Simulation summary

Crystal & Case & Theory & Remark & Minimum Si–Si pair distance r_min [Å] & Shortest Si–O nearest-neighbor distance [Å] & Shortest Si–Ti nearest-neighbor distance [Å] & Minimum O–O pair distance r_min [Å] & Shortest O–Ti nearest-neighbor distance [Å] & Minimum Ti–Ti pair distance r_min [Å] \\
\hline
amorphous Ti48Si12O40 & melt-quenched & DFT (PBEsol) & a learned potential made the glass & 2.28 & 2.67 & 2.39 & 2.40 & 1.81 & 2.55 \\